crystal; symmetry; method; remark; d14 coefficient [pC/N]; d15 coefficient [pC/N]; d31 coefficient [pC/N]; d36 coefficient [pC/N]
La5GaTe8; #82; r²SCAN+rVV10 and r²SCAN; signs depend on the cell's orientation; -17.4; -21.2; -3.5; -20.4